hexagonal Al1 Si1 Sr1 [#187] was studied in r²SCAN, where its interband ε2 (3 eV) equals 12 and its interband ε2 (5 eV) equals 6.4.
Within r²SCAN, rhombohedral P3 S1 Se4 Y8 [#166] is found to have an interband ε2 (3 eV) of 3.8 and an interband ε2 (5 eV) of 7.6.
orthorhombic Ba1 Cu1 Sn4 [#63] was studied in r²SCAN, where its interband ε2 (3 eV) equals 11 and its interband ε2 (5 eV) equals 5.2.
rhombohedral Al1 Cr2 V2 [#166] was studied in r²SCAN, where its interband ε2 (3 eV) equals 27 and its interband ε2 (5 eV) equals 9.4.